{"formula": "CoO(OH)", "sg": "Pnma", "xc": "r2SCAN+U, harmonic", "lowest optical phonon frequency at Γ from r2SCAN+U (negative if imaginary) [1/cm]": 108, "highest Γ-point phonon frequency without LO-TO splitting (r2SCAN+U) [1/cm]": 1648, "minimum phonon frequency over cell-doubling q-points calculated with r2SCAN+U (negative values indicate imaginary modes) [1/cm]": 86, "largest imaginary phonon frequency (r2SCAN+U, reported as negative, 0 if none) [1/cm]": 0, "maximum phonon frequency ω_max calculated with r²SCAN+U [1/cm]": 2072, "average vibrational frequency from r2SCAN with a Hubbard U correction [1/cm]": 699}
{"formula": "KCuO2", "sg": "Pmmm", "xc": "r2SCAN+U, harmonic", "lowest optical phonon frequency at Γ from r2SCAN+U (negative if imaginary) [1/cm]": 115, "highest Γ-point phonon frequency without LO-TO splitting (r2SCAN+U) [1/cm]": 662, "minimum phonon frequency over cell-doubling q-points calculated with r2SCAN+U (negative values indicate imaginary modes) [1/cm]": 53, "largest imaginary phonon frequency (r2SCAN+U, reported as negative, 0 if none) [1/cm]": 0, "maximum phonon frequency ω_max calculated with r²SCAN+U [1/cm]": 701, "average vibrational frequency from r2SCAN with a Hubbard U correction [1/cm]": 320}
{"formula": "tetragonal La₂MnO₄", "sg": "P4₂/ncm, No. 138", "case": "element: O", "xc": "harmonic phonons (r2SCAN+U, with PBEsol+U's Born charges)", "lowest optical phonon frequency at Γ from r2SCAN+U (negative if imaginary) [1/cm]": 60, "highest Γ-point phonon frequency without LO-TO splitting (r2SCAN+U) [1/cm]": 642, "minimum phonon frequency over cell-doubling q-points calculated with r2SCAN+U (negative values indicate imaginary modes) [1/cm]": 25, "largest imaginary phonon frequency (r2SCAN+U, reported as negative, 0 if none) [1/cm]": 0, "maximum phonon frequency ω_max calculated with r²SCAN+U [1/cm]": 642, "average vibrational frequency from r2SCAN with a Hubbard U correction [1/cm]": 249}
{"formula": "Zn3Ni13O16", "sg": "Im-3m", "xc": "harmonic phonons (r2SCAN+U, with PBEsol+U's Born charges)", "lowest optical phonon frequency at Γ from r2SCAN+U (negative if imaginary) [1/cm]": 157, "highest Γ-point phonon frequency without LO-TO splitting (r2SCAN+U) [1/cm]": 530, "minimum phonon frequency over cell-doubling q-points calculated with r2SCAN+U (negative values indicate imaginary modes) [1/cm]": 100, "largest imaginary phonon frequency (r2SCAN+U, reported as negative, 0 if none) [1/cm]": 0, "maximum phonon frequency ω_max calculated with r²SCAN+U [1/cm]": 568, "average vibrational frequency from r2SCAN with a Hubbard U correction [1/cm]": 315}
{"formula": "Cd3MnO4", "sg": "Pm-3m", "case": "element: O", "xc": "r2SCAN+U, harmonic", "lowest optical phonon frequency at Γ from r2SCAN+U (negative if imaginary) [1/cm]": 100, "highest Γ-point phonon frequency without LO-TO splitting (r2SCAN+U) [1/cm]": 416, "minimum phonon frequency over cell-doubling q-points calculated with r2SCAN+U (negative values indicate imaginary modes) [1/cm]": 16, "largest imaginary phonon frequency (r2SCAN+U, reported as negative, 0 if none) [1/cm]": 0, "maximum phonon frequency ω_max calculated with r²SCAN+U [1/cm]": 482, "average vibrational frequency from r2SCAN with a Hubbard U correction [1/cm]": 229}
{"formula": "orthorhombic Ti₃O₄", "sg": "Cmc2₁, No. 36", "xc": "harmonic phonons (r2SCAN+U, with PBEsol+U's Born charges)", "lowest optical phonon frequency at Γ from r2SCAN+U (negative if imaginary) [1/cm]": 89, "highest Γ-point phonon frequency without LO-TO splitting (r2SCAN+U) [1/cm]": 628, "minimum phonon frequency over cell-doubling q-points calculated with r2SCAN+U (negative values indicate imaginary modes) [1/cm]": 58, "largest imaginary phonon frequency (r2SCAN+U, reported as negative, 0 if none) [1/cm]": 0, "maximum phonon frequency ω_max calculated with r²SCAN+U [1/cm]": 692, "average vibrational frequency from r2SCAN with a Hubbard U correction [1/cm]": 351}
{"formula": "monoclinic LuCu₆Ta₇O₂₂", "sg": "C2, No. 5", "xc": "r2SCAN+U, harmonic", "lowest optical phonon frequency at Γ from r2SCAN+U (negative if imaginary) [1/cm]": 48, "highest Γ-point phonon frequency without LO-TO splitting (r2SCAN+U) [1/cm]": 875, "minimum phonon frequency over cell-doubling q-points calculated with r2SCAN+U (negative values indicate imaginary modes) [1/cm]": 32, "largest imaginary phonon frequency (r2SCAN+U, reported as negative, 0 if none) [1/cm]": 0, "maximum phonon frequency ω_max calculated with r²SCAN+U [1/cm]": 887, "average vibrational frequency from r2SCAN with a Hubbard U correction [1/cm]": 340}
{"formula": "rhombohedral NpWO₆", "sg": "R-3, No. 148", "xc": "harmonic phonons (r2SCAN+U, with PBEsol+U's Born charges)", "lowest optical phonon frequency at Γ from r2SCAN+U (negative if imaginary) [1/cm]": 110, "highest Γ-point phonon frequency without LO-TO splitting (r2SCAN+U) [1/cm]": 943, "minimum phonon frequency over cell-doubling q-points calculated with r2SCAN+U (negative values indicate imaginary modes) [1/cm]": -254, "largest imaginary phonon frequency (r2SCAN+U, reported as negative, 0 if none) [1/cm]": -254, "maximum phonon frequency ω_max calculated with r²SCAN+U [1/cm]": 943}
{"formula": "triclinic CuSiF₆ (copper silicofluoride)", "sg": "P-1, No. 2", "xc": "harmonic phonons (r2SCAN+U, with PBEsol+U's Born charges)", "lowest optical phonon frequency at Γ from r2SCAN+U (negative if imaginary) [1/cm]": 117, "highest Γ-point phonon frequency without LO-TO splitting (r2SCAN+U) [1/cm]": 739, "minimum phonon frequency over cell-doubling q-points calculated with r2SCAN+U (negative values indicate imaginary modes) [1/cm]": 68, "largest imaginary phonon frequency (r2SCAN+U, reported as negative, 0 if none) [1/cm]": 0, "maximum phonon frequency ω_max calculated with r²SCAN+U [1/cm]": 872, "average vibrational frequency from r2SCAN with a Hubbard U correction [1/cm]": 370}
{"formula": "rhombohedral ordered MnGa₁.₅Al₀.₅O₄", "sg": "R-3m, No. 166", "case": "element: Al", "xc": "harmonic phonons (r2SCAN+U, with PBEsol+U's Born charges)", "lowest optical phonon frequency at Γ from r2SCAN+U (negative if imaginary) [1/cm]": 138, "highest Γ-point phonon frequency without LO-TO splitting (r2SCAN+U) [1/cm]": 722, "minimum phonon frequency over cell-doubling q-points calculated with r2SCAN+U (negative values indicate imaginary modes) [1/cm]": 87, "largest imaginary phonon frequency (r2SCAN+U, reported as negative, 0 if none) [1/cm]": 0, "maximum phonon frequency ω_max calculated with r²SCAN+U [1/cm]": 724, "average vibrational frequency from r2SCAN with a Hubbard U correction [1/cm]": 380}
{"formula": "trigonal BaNi₂F₆", "sg": "P-31m, No. 162", "xc": "harmonic phonons (r2SCAN+U, with PBEsol+U's Born charges)", "lowest optical phonon frequency at Γ from r2SCAN+U (negative if imaginary) [1/cm]": 81, "highest Γ-point phonon frequency without LO-TO splitting (r2SCAN+U) [1/cm]": 459, "minimum phonon frequency over cell-doubling q-points calculated with r2SCAN+U (negative values indicate imaginary modes) [1/cm]": -10, "maximum phonon frequency ω_max calculated with r²SCAN+U [1/cm]": 486}
{"formula": "monoclinic CuNi₄O₅", "sg": "C2/m, No. 12", "xc": "harmonic phonons (r2SCAN+U+rVV10, with PBEsol+U's Born charges)", "lowest optical phonon frequency at Γ from r2SCAN+U (negative if imaginary) [1/cm]": 186, "highest Γ-point phonon frequency without LO-TO splitting (r2SCAN+U) [1/cm]": 520, "minimum phonon frequency over cell-doubling q-points calculated with r2SCAN+U (negative values indicate imaginary modes) [1/cm]": -244, "largest imaginary phonon frequency (r2SCAN+U, reported as negative, 0 if none) [1/cm]": -250, "maximum phonon frequency ω_max calculated with r²SCAN+U [1/cm]": 579}